DFT results

[DFT (r2SCAN)] SnB4O7 in Pmn21: electronic permittivity = 3.75, ionic permittivity = 15.2, refractive index = 1.94, birefringence = 0.026, reflectance below the gap = 0.102, electronic polarisability = 11.7 Å³ per formula unit